Simulation summary

Compound  Space group  System  Functional  Conduction band minimum below the vacuum level [eV]
O3 Sr1 Tc1(100) slab  C2/m, monoclinic  thickness t = 12.2 Å  DFT-PBEsol  3.12